A neutral Se vacancy (next to 1 Ca, 3 Sc and 2 Y) in CaYSc2Se4 (space group P2/m) (32-atom cell, from the pure elements) was studied in PET-MAD-S 1.6 (machine-learned potential), where its formation energy equals 4.25 eV. Within GAM, Cr9LiSi17 (space group C2) (remark: doubtful: the moment doesn't fit the electron count, so bands are partly filled on this k-mesh) is found to have a largest spin moment on one atom of 0.444 μB.